Calculations on the transfer of one oxygen atom from HCOOH* to the surface, leaving CHOH*, on Ir(111) initially covered with 1.9 Cp rings/nm² (periodic surface cell of 1.61 square nanometres) with r²SCAN+rVV10//rev-vdW-DF2 (remark: the same calculation in rev-vdW-DF2 missed its lab check on clean surfaces' barriers; the layer has a lower arrangement that the search missed) yield an activation barrier from the adsorbed reactant of 0.79 eV and a reverse activation barrier from the separately adsorbed products of 0.69 eV.
With RPBE//rev-vdW-DF2, we obtain for MeCp* → cyclo[C(CH2)CHCHCHCH]* + H* over Rh(100) an activation barrier from the adsorbed reactant of 0.46 eV.